{"formula": "HgPbTe₂", "sg": "No. 156", "case": "sheet, 1 layer", "xc": "rev-vdW-DF2", "ionisation energy [eV]": 5.39}
{"formula": "LaRh2As2", "sg": "P4/nmm", "case": "(100) surface, 4.3 Å film", "xc": "PBE", "density of states N(E) averaged over approximately EF ± 0.2 eV [states/eV per atom]": 0.922}
{"formula": "NbSi₂ (niobium disilicide)", "sg": "No. 153", "xc": "PBEsol", "lattice parameter along the a axis [Å]": 4.770, "c [Å]": 6.569}
{"formula": "SiGe(112̄0) surface", "sg": "No. 166", "case": "6.0 Å film, hydrogen-capped", "xc": "LDA", "E_vac − E_CBM [eV]": 3.45}